Crystal & Symmetry & Theory & Remark & Energy of mixing from WMoS2Se2 and WHfS2Se2 in the Pm structure [meV/atom] \\
\hline
W2HfMoS4Se4 & Pm, #6 & r2SCAN+rVV10 & doubtful: it includes the strain energy of another functional's geometry & -2.069 \\